At the r2SCAN+D3(BJ)-ATM level, LaZn5Ga2 (Immm) shows an average volume per atom of 17.6 Å³ per atom.
According to HSE06, the (101) surface of NbCrN (P4/nmm) (11.1 Å film) has an E_vac − E_F of 4.10 eV.
At the PBEsol level, a Lu atom occupying an Yb lattice site (Lu_Yb) in anti-Th3P4-type As3Yb4 (substituted fraction x = 1/16) shows a density of states within about 0.4 eV of the Fermi energy of 0.530 states/eV per atom.
At the r2SCAN level, Cd3Hg2S2Se4Zn (P1) shows an electron effective mass m* of 0.07 mₑ.